First-principles data

ScSbO₄ in Cmmm by r²SCAN → volume 11.9 Å³ per atom
HoMgSiH in P4/nmm by r²SCAN → volume 16.2 Å³ per atom